{"formula": "monoclinic Ni₃B₂ (nickel boride)", "sg": "#15", "xc": "r2SCAN", "density [g/cm³]": 7.52, "energy above competing phases [meV/atom]": 41, "cohesive energy [eV/atom]": 5.51, "states at Fermi level [per eV per atom]": 0.33, "experiment": "Ni3B2 (phase not stated): density = 7.5 g/cm³ (pycnometric)"}